At the r2SCAN meta-GGA level, the (100) surface of D022 VAl3 (I4/mmm) (7.5 Å film) shows a density of states within about 0.2 eV of the Fermi level of 0.721 states/eV per atom.
According to GGA-PBE, cubic europium monosulfide (EuS) (Fm-3m) (remark: doubtful) has a density of states within about 0.2 eV of the Fermi level of 0.141 states/eV per atom and a spin polarisation near the Fermi level of 88.00 %.
According to GGA-PBE, the (100) face of orthorhombic Ni2GaAs (nickel gallium arsenide) (Pmn21) (t_film = 3.5 Å) has a density of states within about 0.2 eV of the Fermi level of 0.868 states/eV per atom.
At the GGA-PBEsol level, a (11-20)-cut slab of intermetallic MgBi (around 9 angstroms thick, outermost magnesium swapped out for cadmium) shows a density of states within about 0.2 eV of the Fermi level of 0.300 states/eV per atom.
According to GGA-PBE, the (11-20) surface of CoAg (P-6m2) (5.4 Å film) has a density of states within about 0.2 eV of the Fermi level of 1.248 states/eV per atom, a spin polarisation near the Fermi level of -72.19 % and a largest spin moment on one atom of 1.829 μB.
At the GGA-PBEsol level, the (001) surface of ZrTi4N5 (Immm) (15.2 Å film) shows a density of states within about 0.2 eV of the Fermi level of 0.453 states/eV per atom.
According to optB88-vdW, HfTaS2Se2 (Pm) has a density of states within about 0.2 eV of the Fermi level of 0.370 states/eV per atom.
According to GGA-PBEsol, the (110) surface of Li2AuGa (F-43m) (8.7 Å film) has a density of states within about 0.2 eV of the Fermi level of 0.293 states/eV per atom.